{"compound": "LaSn", "space_group": "Pnma, orthorhombic", "system": "(410) surface", "method": "r2SCAN meta-GGA", "remark": "on (410), next to La, at a higher saddle than the lowest, with the bond at 1.22 Å", "transition-state energy for splitting N2 in r2SCAN [eV]": 0.31}